With r2SCAN ΔSCF on r2SCAN+rVV10 geometries, we obtain for an O atom (in C5H3F6O2; bonded to C, and to Si of the surface; accepting an H bond from O) of reacted hexafluoroacetylacetone (enol) (turned into C5H3F6O2 (with H from the slab, on Si)) on Si(110), with one H on each top Si atom (coverage 0.80 per nm²) (remark: not checked against measurements; other products may be lower) an O 1s chemical shift relative to O bonded to C in gas-phase Hhfac of -2.03 eV, an initial-state part of the O 1s shift (relative to O bonded to C in gaseous Hhfac) of -0.35 eV and a ΔBE_fs(O 1s) relative to O bonded to C in gas-phase Hhfac of -1.68 eV.

Calculations on gaseous Sn(OEt)4 (name: tetraethoxotin) with binary-encounter-Bethe (BEB) theory on G0W0 levels//ωB97X-D3(BJ) (remark: this method missed its lab check) yield a peak electron-impact TICS of 34.2 Å².

Calculations on the ligand transfer F* + AlCl3 → Cl* + AlFCl2, which hands Cl to a top Si atom (originally bonded to 3 O and 1 F) on non-crystalline SiO2 with 4.1 F atoms per square nanometre (1.45 nm² cell) with ωB97M-V//r2SCAN+rVV10 (remark: not checked against measurements; one patch of a glass that a learned potential made; the surface is metastable, as it has a lower form) yield a binding energy of the reactant on the surface before reaction (negative if bound) of -0.90 eV, an energy of reaction between the separated reactants and the separated products of 0.32 eV, a ΔE from separated reactants to adsorbed products, prior to desorption of -0.65 eV and a desorption energy of the product molecule of 0.97 eV.

With r2SCAN+rVV10, we obtain for diamond(100)-(2×1), with one H on each dimer atom, after replacing 7.9 H per nm² by F (1.01 nm² cell) an average Bader charge, before surface modification, on surface C atoms that receive 1 added F of 0.01 e, a mean atoms-in-molecules (AIM) Bader charge after the modification for surface C having 1 added F in its coordination shell of 0.57 e, an initial mean bond distance to back-bonded C neighbors, intact bonds, for surface C that takes up 1 added F of 1.566 Å and an average length of the unbroken C–C back bonds after surface modification, for surface C atoms with 1 added F attached of 1.560 Å.

Calculations on one impact of a neutral 15 eV Ar atom on bare W(110) plus 14.2 O/nm² (incident along the normal, aimed at a point 0.1 Å from the middle of the widest gap between the top atoms, on a line that passes 1.47 Å from O 1.2 Å above the top and 1.59 Å from O 1.2 Å above the top, slab at 0 K, depths below the host's highest atom, negative above it) with r2SCAN molecular dynamics (remark: one trajectory, not a mean) yield a potential energy change ΔV at 64.3 fs along the trajectory of 7.50 eV, a potential energy change ΔV at 77 fs along the trajectory of 6.08 eV, a potential energy change ΔV at 88.8 fs along the trajectory of 5.55 eV, a potential energy change ΔV at 100.6 fs along the trajectory of 4.31 eV, a potential energy change ΔV at 112.3 fs along the trajectory of 5.43 eV and a potential energy change ΔV at 152.7 fs along the trajectory of 4.06 eV.

Calculations on the aqueous cleavage of the Si-N bond of Si(OSiH3)3-NHSiH3 (a cluster model of silicon oxynitride) by HO2⁻ (keeping its O-O bond) (3 further explicit waters, etchant at 1 mol/L, associative path) with ωB97M-V/C-PCM//B3LYP-D4 (remark: this method missed its lab check) yield a ΔG‡(TS1) vs. separated reactants (Si–O formation, 25 °C) of 23.0 kJ mol⁻¹, a ΔG of the first intermediate (adduct) vs. separated reactants at 25 °C of -1.9 kJ mol⁻¹, a G(INT2, adduct) − G(separated reactants) at 25 °C of 30.7 kJ mol⁻¹ and a Gibbs energy ΔG of the post-reactive complex relative to the reactants at infinite separation (25 °C) of -17.1 kJ mol⁻¹.

Calculations on GaN in the NaCl (B1) structure containing 12.5% zinc and 12.5% germanium on the metal sites (stress-free, one quasi-random Ga36Zn6Ge6N48 cell) with r2SCAN (remark: the same calculation in r2SCAN+rVV10 missed its lab check) yield an energy referenced to the wurtzite polymorph of 867.1 meV per formula unit.

With HSE06 ΔSCF on r2SCAN geometries, we obtain for the Mg_Ga-S_O complex in beta-Ga2O3 (charge +1, on the Ga site with 6 O at 1.94 to 2.07 Å and the O site with 3 Ga at 1.84 to 1.94 Å, atom: Mg with 5 O at 1.97 to 2.11 Å and 1 S at 2.68 Å, part of the defect) (remark: such values missed their lab check, which had only other elements; the frozen core may make Mg's shifts 10 to 20% too large) a Mg 2p binding energy minus that of magnesium substituting for gallium in charge state -1 of 1.04 eV.